formula  space group  method  remark  result
CsCl-type InRh  -  r²SCAN  -  density of states within about 0.2 eV of the Fermi level 0.591 states/eV per atom; mean Fermi velocity 4.160 10⁵ m/s
AlGaScN3  P3m1, No. 156  MACE-MPA-0 (machine-learned potential)  without LO-TO splitting  highest zone-center phonon frequency 668 cm-1
TiMoC  R3m  RPBE  -  density of states within about 0.2 eV of the Fermi level 0.743 states/eV per atom; mean Fermi velocity 2.526 10⁵ m/s
CsCl-type PdCa  Pm-3m  r²SCAN  -  electrons' mean free path at 300 K 25.24 nm